Computed values

The reaction O-ZnMe* + H2O → O-Zn(OH)* + CH4 (co-reactant's ligand exchange; following O-H* + ZnMe2 → O-ZnMe* + CH4; the grafted Zn is bonded to one O and one OH of the surface) on hydroxylated bixbyite In2O3(111) surface with a bridging OH density of 3.4 nm⁻² (1.78 nm² cell) was studied in r2SCAN+rVV10, where its Bader charge of the reacting Zn atom at the transition state equals 1.23 e, its Bader charge of the reacting C atom at the transition state equals -0.44 e, its Bader charge of the reacting O atom at the transition state equals -1.22 e and its Bader charge of the reacting H atom at the transition state equals 0.41 e.